Calculated properties

crystal & symmetry & method & remark & K/G & longitudinal sound velocity [km s⁻¹] & v$_t$ [km s⁻¹] & average sound velocity [km s⁻¹] & Debye temperature [K] & κ$_{min}$ [W m⁻¹ K⁻¹] \\
\hline
Rb$_2$CaCeO$_4$ & P2/m & r2SCAN & - & 1.82 & 5.17 & 2.91 & 3.24 & 371 & 0.90 \\
CaLa2BiN & P4/mmm & r2SCAN+rVV10 & metallic, and in good metals electrons carry most of the heat & 1.79 & 4.20 & 2.38 & 2.64 & 267 & 0.57 \\
La$_5$Sn$_3$S & P6$_3$/mcm & r2SCAN & metallic, and in good metals electrons carry most of the heat & 1.72 & 4.01 & 2.30 & 2.55 & 240 & 0.48 \\
Cs2H2SiP4O14 & P-1 & r2SCAN & - & 2.10 & 3.56 & 1.92 & 2.15 & 262 & 0.69 \\
Sn(NH$_3$)$_2$F$_4$ & P2$_1$/c & r2SCAN+rVV10 & - & 2.24 & 3.65 & 1.93 & 2.16 & 309 & 0.96 \\
GdCu$_2$O$_4$ & C2/c & r2SCAN & - & 2.59 & 5.91 & 2.98 & 3.35 & 446 & 1.3 \\
Ca$_5$Cu$_2$ & C2/c & r2SCAN & metallic, and in good metals electrons carry most of the heat & 2.41 & 4.07 & 2.11 & 2.36 & 223 & 0.47 \\
W$_3$O$_7$F & Cmmm & r2SCAN+U & metallic, and in good metals electrons carry most of the heat & 2.03 & 7.07 & 3.86 & 4.30 & 564 & 1.6 \\
Y$_8$PtIn$_2$ & C2/m & r2SCAN & metallic, and in good metals electrons carry most of the heat & 2.53 & 3.72 & 1.89 & 2.12 & 206 & 0.44 \\
BaSn$_2$O$_2$(OH)$_2$ & P2$_1$/m & r2SCAN+rVV10 & - & 2.48 & 3.18 & 1.63 & 1.82 & 214 & 0.56 \\
Sr$_2$In$_3$Ge$_2$ & C2/m & r2SCAN & metallic, and in good metals electrons carry most of the heat & 2.09 & 3.41 & 1.84 & 2.06 & 204 & 0.44 \\
Y$_2$Mn$_2$B$_2$C & C2/m & r2SCAN & metallic, and in good metals electrons carry most of the heat & 1.67 & 6.41 & 3.70 & 4.11 & 509 & 1.3 \\
Ca$_4$HfN$_4$ & P$\bar{1}$ & r2SCAN & - & 2.13 & 5.96 & 3.20 & 3.57 & 416 & 1.0 \\
Y$_2$SnN & P6$_3$/mmc & r2SCAN & metallic, and in good metals electrons carry most of the heat & 1.62 & 5.41 & 3.15 & 3.49 & 378 & 0.86 \\
Sc2Au2In & P4/mbm & r2SCAN & metallic, and in good metals electrons carry most of the heat & 2.25 & 4.12 & 2.18 & 2.43 & 266 & 0.63 \\
Mg$_2$SnF$_6$ & P$\bar{3}$1m & r2SCAN & - & 2.62 & 5.45 & 2.74 & 3.07 & 384 & 1.1 \\
Sr$_5$Bi$_2$OS & P4/mmm & r2SCAN+rVV10 & - & 1.48 & 3.94 & 2.35 & 2.60 & 247 & 0.49 \\
Ti$_4$CoPd & P4/mmm & r2SCAN & metallic, and in good metals electrons carry most of the heat & 2.17 & 6.02 & 3.22 & 3.59 & 432 & 1.1 \\
Ni$_9$SnSb$_2$ & P4/mmm & r2SCAN & metallic, and in good metals electrons carry most of the heat & 2.38 & 5.46 & 2.83 & 3.17 & 406 & 1.1 \\
NbCoPt$_2$ & Pmmn & r2SCAN & metallic, and in good metals electrons carry most of the heat & 2.38 & 4.98 & 2.58 & 2.89 & 351 & 0.94 \\
BiSc$_3$S$_6$ & P2$_1$/m & r2SCAN & - & 2.08 & 5.36 & 2.90 & 3.24 & 350 & 0.82 \\
BaIn$_2$ & P6$_3$/mmc & r2SCAN & metallic, and in good metals electrons carry most of the heat & 1.34 & 3.31 & 2.03 & 2.24 & 207 & 0.40 \\
MgAu3Zn2 & P4/mmm & r2SCAN & metallic, and in good metals electrons carry most of the heat & 4.05 & 3.49 & 1.51 & 1.70 & 200 & 0.57 \\
pyroxene CaMnGe$_2$O$_6$ & - & r2SCAN+U & - & 2.13 & 6.03 & 3.24 & 3.61 & 465 & 1.3 \\
Nb$_2$Pd$_9$Te & P4/mmm & r2SCAN & metallic, and in good metals electrons carry most of the heat & 3.02 & 4.64 & 2.22 & 2.50 & 296 & 0.80 \\
YRhPdSn & F$\bar{4}$3m & r2SCAN & metallic, and in good metals electrons carry most of the heat & 4.09 & 4.33 & 1.86 & 2.10 & 236 & 0.64 \\
lanthanum zinc pentaborate & P2$_1$/c & r2SCAN & - & 2.17 & 7.70 & 4.12 & 4.60 & 650 & 2.0 \\
Mg$_3$NiGa$_3$ & C2/m & r2SCAN & metallic, and in good metals electrons carry most of the heat & 2.29 & 4.83 & 2.54 & 2.84 & 324 & 0.81 \\
C32H32N2 & P-1 & r2SCAN+rVV10 & - & 3.23 & 3.83 & 1.79 & 2.02 & 296 & 1.0 \\
ScZrCu & Fmmm & r2SCAN & metallic, and in good metals electrons carry most of the heat & 2.37 & 5.02 & 2.61 & 2.92 & 325 & 0.80 \\
Sr2Pd3AuGa4 & P-4m2 & r2SCAN & metallic, and in good metals electrons carry most of the heat & 4.32 & 3.75 & 1.58 & 1.78 & 194 & 0.52 \\
In$_6$MoO$_{12}$ & R$\bar{3}$ & r2SCAN & - & 2.55 & 6.14 & 3.12 & 3.50 & 451 & 1.3 \\